Calculated properties

[r2SCAN] Ta2SSe3 (P3m1, No. 156) (remark: doubtful): density of states within about 0.4 eV of the Fermi energy = 0.613 states/eV per atom
[TPSS] Zr4TiN5 (R-3m): density of states within about 0.4 eV of the Fermi energy = 0.352 states/eV per atom
[optB88-vdW] LiHg3 (P63/mmc), Cu substituting for Li, under +1.2% of biaxial strain in the (0001) plane, 1 in 6: density of states within about 0.4 eV of the Fermi energy = 0.259 states/eV per atom
[PBE+D3(BJ)] Mo2Sn2S7Se (P3m1, No. 156): density of states within about 0.4 eV of the Fermi energy = 0.187 states/eV per atom
[revPBE] RuIrCu6Al8 intermetallic (Cmmm, No. 65), substitutional Ni impurity at the Cu site (next to 8 Al and 6 Cu), 8.33% Ni-doped: density of states within about 0.4 eV of the Fermi energy = 0.244 states/eV per atom
[r2SCAN] CuAl7 intermetallic (C2/m, No. 12), neutral Al monovacancy (site 3 of 4), 24-site supercell: density of states within about 0.4 eV of the Fermi energy = 0.389 states/eV per atom
[PBE+D3] Na2BaNBr (P4/mmm): density of states within about 0.4 eV of the Fermi energy = 0.247 states/eV per atom
[BLYP] NbSiC2 (P6_3mc, No. 186): density of states within about 0.4 eV of the Fermi energy = 0.423 states/eV per atom
[PBEsol] AuGaTe2 (gold gallium telluride) (Cm, No. 8): density of states within about 0.4 eV of the Fermi energy = 0.272 states/eV per atom
[PBEsol] HfTaC2 (R-3m): density of states within about 0.4 eV of the Fermi energy = 0.274 states/eV per atom
[r2SCAN] HfNi2Sb (hafnium nickel antimonide) (P6_3/mmc, No. 194): density of states within about 0.4 eV of the Fermi energy = 0.568 states/eV per atom
[PBEsol] Zr2TaC (zirconium tantalum carbide) (P6_3/mmc, No. 194), substitutional O impurity at the C site, 12.5% O-doped: density of states within about 0.4 eV of the Fermi energy = 0.815 states/eV per atom
[PBE] C15 Pd2Sr, substitutional Ba impurity at the Sr site, 12.5% Ba-doped: density of states within about 0.4 eV of the Fermi energy = 0.413 states/eV per atom
[vdW-DF-cx] MgNiH2 (magnesium nickel hydride) (P4/mmm, No. 123), +1% biaxial strain in the (001) plane, indexed on the ordered cell: density of states within about 0.4 eV of the Fermi energy = 0.169 states/eV per atom
[r2SCAN] Ti6CN5 (P-1, No. 2): density of states within about 0.4 eV of the Fermi energy = 0.381 states/eV per atom
[r2SCAN] Zr2TaTiSi8 (zirconium tantalum titanium silicide) (C222, No. 21): density of states within about 0.4 eV of the Fermi energy = 0.239 states/eV per atom
[PBE] ReMoS2Te2 (Imm2, No. 44): density of states within about 0.4 eV of the Fermi energy = 0.399 states/eV per atom
[PBEsol] hcp Al (P63/mmc), neutral O interstitial, 36-atom cell: density of states within about 0.4 eV of the Fermi energy = 0.402 states/eV per atom
[PBEsol] CoNiSn4 intermetallic (P4/mmm, No. 123): density of states within about 0.4 eV of the Fermi energy = 0.418 states/eV per atom
[vdW-DF-C09] SrAuSi3 (I4mm), Pd substituting for Au, 1 in 5: density of states within about 0.4 eV of the Fermi energy = 0.282 states/eV per atom
[r2SCAN] nickeline (NiAs): density of states within about 0.4 eV of the Fermi energy = 0.542 states/eV per atom
[PBE] CsCl-type MnPd: density of states within about 0.4 eV of the Fermi energy = 0.587 states/eV per atom, largest local spin magnetic moment μ_spin = 3.896 μB; vs observed: MnPd (P4/mmm): ordered moment 4.4 μB (for Mn, neutron diffraction)
[rev-vdW-DF2] C15 W2Zr, neutral W antisite on the Zr site, 24-site supercell: density of states within about 0.4 eV of the Fermi energy = 0.488 states/eV per atom
[PBEsol] WNbSi4 (tungsten niobium silicide) (C2/m, No. 12), neutral W antisite on the Si site (next to 2 Nb, 5 Si and 3 W), 36-site supercell: density of states within about 0.4 eV of the Fermi energy = 0.273 states/eV per atom
[PBE+rVV10L] MoTaSSe3 (P3m1, No. 156), neutral Ta monovacancy, 24-site supercell: density of states within about 0.4 eV of the Fermi energy = 0.245 states/eV per atom
[PBE] Hf3WAl2C2 (hafnium tungsten aluminum carbide) (P3m1, No. 156), substitutional B impurity at the C site (next to 3 Hf and 3 W), 1/8 substitution: density of states within about 0.4 eV of the Fermi energy = 0.348 states/eV per atom
[MS2] MnNa4N2S (P4/mmm, No. 123), neutral S antisite on the N site, 32-site supercell: density of states within about 0.4 eV of the Fermi energy = 0.263 states/eV per atom
[PBE] Na5C3N6 (Im-3m, No. 229), substitutional P impurity at the C site, 1/6 substitution (remark: doubtful): density of states within about 0.4 eV of the Fermi energy = 0.216 states/eV per atom
[RPBE+D3] InGaAl2Se6 (indium gallium aluminum selenide) (R3, No. 146) (remark: doubtful): density of states within about 0.4 eV of the Fermi energy = 0.022 states/eV per atom
[LDA] CSi5 (P3m1, No. 156), substitutional As impurity at the Si site (site 2 of 5), 1/20 substitution: density of states within about 0.4 eV of the Fermi energy = 0.161 states/eV per atom
[PBE+D3(BJ)] NbW2MoS8 (P-6m2), Sb substituting for S (site 4 of 4), 3.12% Sb: density of states within about 0.4 eV of the Fermi energy = 0.169 states/eV per atom
[LDA] Co3NiSi8 (Pm-3m), neutral Si vacancy, 24-atom cell: density of states within about 0.4 eV of the Fermi energy = 0.383 states/eV per atom